First-principles data

Calculations on Ca2RhSi (Amm2) with PET-OMAD-S (machine-learned potential) yield a formation enthalpy of -0.58 eV atom⁻¹.
Calculations on AgInSn2 (P4/mmm) with TM yield a formation enthalpy of -0.05 eV atom⁻¹.